1. Ti4Si in Ibam: DFT-r2SCAN ΔH_f -0.33 eV atom⁻¹
2. BaIr2O5 in C2/m, monoclinic: DFT-r2SCAN ΔH_f -1.50 eV atom⁻¹
3. MgO in P4_2/mnm, tetragonal: DFT-r2SCAN ΔH_f -2.83 eV atom⁻¹; vs observed: MgO (phase not stated): formation enthalpy -601.7 kJ/mol (298 K, macrocrystalline)
4. Rb12GaGe4NbS18 in Cm, monoclinic: r2SCAN+rVV10 ΔH_f -1.18 eV atom⁻¹
5. MnSn2 in I4/mcm, tetragonal: DFT-r2SCAN ΔH_f 0.01 eV atom⁻¹; vs observed: formation enthalpy -27.4 kJ/mol, or -0.0947 eV/atom (tetragonal, 298 K)
6. InGeTe3 in R-3, rhombohedral: r2SCAN+rVV10 ΔH_f -0.27 eV atom⁻¹
7. cobalt pentlandite (Co9S8): DFT-r2SCAN ΔH_f -0.43 eV atom⁻¹; vs observed: formation enthalpy -820 kJ/mol
8. CaNiIn2O5 in Pmc21: r2SCAN+U ΔH_f -2.06 eV atom⁻¹
9. NiBTe3 in C2/m, monoclinic: r2SCAN+rVV10 ΔH_f -0.07 eV atom⁻¹
10. V6ZnSn in Pmma, no spin: DFT-r2SCAN ΔH_f -0.04 eV atom⁻¹
11. MnRh3Sb4 in P2_1, monoclinic: r2SCAN+rVV10 ΔH_f -0.43 eV atom⁻¹
12. AgInGe2As4 in I-4, tetragonal: r2SCAN+rVV10 ΔH_f -0.07 eV atom⁻¹
13. HfFe3 in R-3m, rhombohedral: DFT-r2SCAN ΔH_f -0.16 eV atom⁻¹
14. Zn17Sc22O24 in P-3, trigonal, non-spin-polarized: DFT-r2SCAN ΔH_f -2.51 eV atom⁻¹
15. Co2HfSi in Fm-3m: DFT-r2SCAN ΔH_f -0.57 eV atom⁻¹
16. NdFeTe3 in P4/nmm: r2SCAN+rVV10 ΔH_f -0.89 eV atom⁻¹